potassium thallium telluride KTlTe3 in Imm2, gap: own, wavelength: 2000, thickness: 500 / r2SCAN+rVV10 / birefringence at a wavelength of 2000 nm: 2.163
double perovskite Ba2ZnMoO6 / r2SCAN meta-GGA / calculated density: 6.62 g/cm³ / energy relative to the most stable decomposition products: -6 meV/atom / cohesive energy (E_coh): 5.41 eV per atom
Ba-Pt compound Ba8Pt3 in R-3 / a learned potential, on a structure that the potential relaxed and DFT didn't / MLIP-relaxed volume (no DFT relaxation): 43.61 A^3/atom / MLIP formation energy (MLIP-relaxed structure, no DFT relaxation): -0.424 eV per atom / MLIP energy above competing phases (MLIP-relaxed structure, no DFT relaxation): 56 meV/atom
sodium thallium selenide NaTlSe2 in I4/mcm / HSE06+D3 / calculated smallest direct gap: 1.71 eV / calculated density: 6.66 g/cm³ / energy relative to the most stable decomposition products: 3 meV/atom
cesium bismuth gallium bromide Cs2BiGaBr6 in Fm-3m / r2SCAN+rVV10 / largest principal effective mass of holes: 0.07 m₀ / energy separation to the next band at the valence band maximum: 2.71 eV / minimum CB to CB+1 separation ΔE_min around the CBM: 0.00 eV / minimum splitting between the top two valence bands near the VBM: 2.61 eV / maximum electron or hole effective mass over all directions: 0.27 m₀ / larger of the electron and hole density-of-states effective masses: 0.83 m₀
Mg2P2Se6 in R-3 / r2SCAN+rVV10 / calculated E_P at the smallest direct gap: 0.00 eV / calculated absorption onset relative to the band gap: 0.46 eV
ilmenite-type MgGeO3 in R-3 / r2SCAN, of the electrons alone / refractive index n: 1.838 / optical anisotropy Δn: 0.081; vs expt.: MgGeO3 (phase not stated): refractive index 1.755 (at 589 nm, middle principal value)
Ac1 Cs1 Ge1 Se4 in P21 / r2SCAN meta-GGA / calculated density: 5.15 g/cm³ / energy relative to the most stable decomposition products: -53 meV/atom / cohesive energy (E_coh): 4.05 eV per atom
strontium cobalt molybdenum oxide Sr2CoMoO6 in P-1 / r2SCAN+U / magnetic moment: 0.0 μB per atom
lithium aluminum silicide LiAlSi3 in P3m1 / r2SCAN meta-GGA / magnetic moment: 0.0 μB per atom
manganese iron nitride Mn2Fe2N in P4/mmm / DFT (PBE) / magnetic moment: 0.8 μB per atom
aluminum tin tantalum oxide AlSn2TaO6 in R3 / a calculation of effective masses (r2SCAN on HSE06's structure, without spin-orbit coupling) / average hole effective mass (r2SCAN): 0.63 m₀ / electron DOS mass: 3.47 m₀ / minimum directional electron effective mass: 0.99 m₀ / largest principal value of the conduction-band effective mass tensor: 1.02 m₀ / energy separation to the next conduction band at the CBM: 0.43 eV / density of states effective mass of holes m_dh: 0.64 m₀
Cs-Na-Bi compound Cs4NaBi2 in R-3m, element: Bi / r2SCAN+rVV10 with spin-orbit coupling / principal EFG component V_zz at Bi: 96.42 10²¹ V/m² / η_Q(Bi): 0.00 / absolute value of the ²⁰⁹Bi quadrupole coupling eQV_zz/h: 983.9 MHz / highest nuclear quadrupole resonance frequency of ²⁰⁹Bi: 164.0 MHz
tin bromide SnBr2 in Pnma / r2SCAN+rVV10 / formation enthalpy: -0.8 eV per atom; vs expt.: formation enthalpy -260.2 kJ/mol (298 K)
UO2Br2 in I4/mmm / r2SCAN+D4 / calculated density: 5.34 g/cm³ / energy relative to the most stable decomposition products: 55 meV/atom
Mn3 S2 Se1 in Immm / r2SCAN+rVV10, averaged at 300 K / direction-averaged hole mass: 0.40 m₀